Calculated properties

1. free-standing (1̄11) slab of monoclinic (P21/c) Hf₀.₅Zr₀.₅O₂ with 6 cation layers, Hf and Zr in alternate planes, bare, doped with 1 N for O and 1 F for O per 44 Å² cell, dopants in the outermost cation layer: r2SCAN+rVV10 (remark: this method missed its lab check) dopant E_seg vs. mid-film position (favorable if negative) -0.713 eV per N